First-principles data

[r2SCAN-L] ordered CuS₀.₅Te₀.₅ (I4̄2d, #122): N(E) within ~0.2 eV of E_F = 0.727 states/eV per atom
[HSE06] Ba2AuO2I (R-3m) (remark: doubtful): m_h* (harmonic average over directions) = 3.988 m₀